{"formula": "first transition state in the aqueous cleavage of the Si-O bond of Si(OSiH3)2(CH3)-OSiH3 (a cluster model of a low-k organosilicate) by F⁻", "case": "3 further explicit waters, etchant at 1 mol/L, associative path; at this point: Si-F forms", "xc": "B3LYP-D4/C-PCM", "d(Si–O) for the bond to the leaving group [Å]": 1.698, "imag. freq. (abs. value) [cm^-1]": 110, "Si-F distance (forming bond) [Å]": 2.231, "angle of the bond being formed to the leaving-group bond [°]": 175}
{"formula": "fourth transition state in the aqueous cleavage of the Si-O bond of Si(NHSiH3)(OSiH3)(OH)-OSiH3 (a cluster model of silicon oxynitride) by water (helped by H3PO4)", "case": "3 further explicit waters, etchant at 1 mol/L, associative path; at this point: Si-O breaks", "xc": "B3LYP-D4/C-PCM", "d(Si–O) for the bond to the leaving group [Å]": 2.300, "imag. freq. (abs. value) [cm^-1]": 102}
{"formula": "first transition state in the aqueous cleavage of the Si-O bond of Si(OH)F2-OSiH3 (a cluster model of SiO2) by HF with acetic acid", "case": "3 further explicit waters, etchant at 1 mol/L, its parts already together, associative path; at this point: Si-F forms", "xc": "B3LYP-D4/C-PCM", "d(Si–O) for the bond to the leaving group [Å]": 1.613, "imag. freq. (abs. value) [cm^-1]": 152, "Si-F distance (forming bond) [Å]": 2.317, "angle of the bond being formed to the leaving-group bond [°]": 80}
{"formula": "the second transition state in the aqueous cleavage of the Si-O bond of Si(OH)3-OSiH3 (a cluster model of SiO2) by HO2⁻ (keeping its O-O bond)", "case": "3 further explicit waters, etchant at 1 mol/L, associative path; at this point: Si-O breaks", "xc": "B3LYP-D4/C-PCM", "d(Si–O) for the bond to the leaving group [Å]": 2.297, "imag. freq. (abs. value) [cm^-1]": 188}
{"formula": "second saddle point on the path by which water, aided by HF, cleaves the Si–O bond of the SiO2 model compound SiF3-OSi(OH)3 in aqueous solution", "case": "3 further explicit waters, etchant at 1 mol/L, associative path; at this point: 2 H transfers", "xc": "B3LYP-D4/C-PCM", "d(Si–O) for the bond to the leaving group [Å]": 1.657, "imag. freq. (abs. value) [cm^-1]": 459}
{"formula": "transition state for Si(OCH3)3(CH2CH2CH3) + cyclo[OSiH2OSiH2] → Si(OCH3)2(CH2CH2CH3)(OSiH2OSiH2OCH3) in the gas phase", "case": "singlet path; second reactant: a molecular model of a siloxane ring of two Si; surface modeled: silica", "xc": "ωB97X-D3(BJ)", "Si-O distance (longer forming bond) [Å]": 1.92, "Si-O Mayer bond order (longer forming bond)": 0.61}
{"formula": "second intermediate in the aqueous cleavage of the Si-O bond of Si(OH)3-OB(OH)3⁻ (a cluster model of borosilicate glass) by F⁻", "case": "3 further explicit waters, etchant at 1 mol/L, associative path; at this point: adduct", "xc": "B3LYP-D4/C-PCM", "remark": "continuum solvation is poor at so high a charge", "d(Si–O) for the bond to the leaving group [Å]": 1.903, "new Si–F bond length [Å]": 1.706, "angle between the newly bound group and the leaving group at the reaction center [°]": 178}
{"formula": "intermediate in the aqueous cleavage of the Si-O bond of Si(OH)3-OGa(OH)2(H2O) (a cluster model of a silicate of Ga) by F⁻", "case": "3 further explicit waters, etchant at 1 mol/L, associative path; at this point: adduct", "xc": "B3LYP-D4/C-PCM", "d(Si–O) for the bond to the leaving group [Å]": 1.792, "new Si–F bond length [Å]": 1.731, "angle between the newly bound group and the leaving group at the reaction center [°]": 177}
{"formula": "product complex of the gas-phase reaction H2O + Si(OH)3(Si(OH)3) → SiH(OH)3 + Si(OH)4", "case": "singlet; second reactant: a molecular model of an oxygen vacancy, which is an Si-Si bond; surface modeled: silica", "xc": "ωB97X-D3(BJ)", "silicon–oxygen distance for the bond that the reaction forms [Å]": 1.65, "Si-O MBO (bond formed on reaction)": 1.15}
{"formula": "first transition state in the aqueous cleavage of the Si-O bond of Si(OH)3-OH by H2O2 (keeping its O-O bond)", "case": "3 further explicit waters, etchant at 1 mol/L, associative path; at this point: Si-O forms and H transfer", "xc": "B3LYP-D4/C-PCM", "d(Si–O) for the bond to the leaving group [Å]": 1.686, "imag. freq. (abs. value) [cm^-1]": 385, "Si-O distance (forming bond) [Å]": 1.955, "angle of the bond being formed to the leaving-group bond [°]": 84}
{"formula": "first transition state in the aqueous cleavage of the Si-O bond of SiF3-OAs(OH)2 (a cluster model of arsenic-doped oxide) by H3PO4", "case": "3 further explicit waters, etchant at 1 mol/L, associative path; at this point: Si-O forms", "xc": "B3LYP-D4/C-PCM", "d(Si–O) for the bond to the leaving group [Å]": 1.602, "imag. freq. (abs. value) [cm^-1]": 174, "Si-O distance (forming bond) [Å]": 2.251, "angle of the bond being formed to the leaving-group bond [°]": 85}
{"formula": "the second intermediate in the aqueous cleavage of the Si-O bond of Si(OSiH3)F2-OSiH3 (a cluster model of SiO2) by H2SO4", "case": "3 further explicit waters, etchant at 1 mol/L, its parts already together, associative path; at this point: adduct", "xc": "B3LYP-D4/C-PCM", "d(Si–O) for the bond to the leaving group [Å]": 1.887}
{"formula": "first transition state in the aqueous cleavage of the Si-O bond of Si(OSiH3)2(NH2)-OSiH3 (a cluster model of silicon oxynitride) by HF2⁻", "case": "3 further explicit waters, etchant at 1 mol/L, associative path; at this point: Si-F forms", "xc": "B3LYP-D4/C-PCM", "d(Si–O) for the bond to the leaving group [Å]": 1.615, "imag. freq. (abs. value) [cm^-1]": 109, "Si-F distance (forming bond) [Å]": 2.352, "angle of the bond being formed to the leaving-group bond [°]": 80}
{"formula": "second transition state in the aqueous cleavage of the Si-O bond of Si(C(CH3)3)(OH)2-OSiH3 (a cluster model of a low-k film or a silane's monolayer) by OH⁻", "case": "3 further explicit waters, etchant at 1 mol/L, associative path; at this point: Si-O breaks", "xc": "B3LYP-D4/C-PCM", "d(Si–O) for the bond to the leaving group [Å]": 2.208, "imag. freq. (abs. value) [cm^-1]": 180}
{"formula": "the first transition state in the aqueous cleavage of the Si-O bond of Si(CH3)(OH)2-OSiH3 (a cluster model of a low-k organosilicate) by two HF", "case": "3 further explicit waters, etchant at 1 mol/L, its parts already together, associative path; at this point: Si-F forms", "xc": "B3LYP-D4/C-PCM", "d(Si–O) for the bond to the leaving group [Å]": 1.703, "imag. freq. (abs. value) [cm^-1]": 112, "Si-F distance (forming bond) [Å]": 2.159, "angle of the bond being formed to the leaving-group bond [°]": 173}
{"formula": "gas-phase protolysis SiH3N(CH3)2 + HCOOH → SiH2(N(CH3)2)(OCHO) + H2", "xc": "ωB97X-D3(BJ)", "new Si–O bond length in the first product [Å]": 1.71, "MBO(Si–O) for the new bond in the first product": 0.99, "Si Hirshfeld charge (first product) [e]": 0.42, "new H-H bond length (product 2) [Å]": 0.76, "second-product Mayer bond order for the new H-H bond": 1.00}